interstitial H near the interface of Si3N4 on the polar faces of Al0.25Ga0.75N, in a-Si3N4, 0.1 Å from the Si3N4/Al0.25Ga0.75N(000-1) interface (N face, interface 2), bound to 1 N for q = +1 and 1 Si for q = -1 by HSE06 (remark: one site in one model; a metastable level; the H stays a proton, with its electrons on the stack's own atoms; this method missed its lab check; includes rebonding) -> ET,vert(-1→0) − EV(Al0.25Ga0.75N) 0.95 eV, structural relaxation energy after vertical charging, q = -1 to q = 0 1.72 eV, 1D configuration coordinate offset ΔQ, charge states 0/-1 3.2 amu^½ Å
an Al vacancy near the interface of Al2O3 on Al0.25Ga0.75N(0001), 3.4 Å into the Al0.25Ga0.75N from interface 1, the Ga face, (0001), of Al0.25Ga0.75N against Al2O3, at a site bonded to 4 N by HSE06 (remark: one site in one model; this method missed its lab check) -> ET,vert(-1→-2) − EV(Al0.25Ga0.75N) 2.60 eV, structural relaxation energy after vertical charging, q = -1 to q = -2 0.73 eV, ET,vert(-2→-1) − EV(Al0.25Ga0.75N) 1.26 eV, structural relaxation energy after vertical charging, q = -2 to q = -1 0.62 eV, 1D configuration coordinate offset ΔQ, charge states -1/-2 1.8 amu^½ Å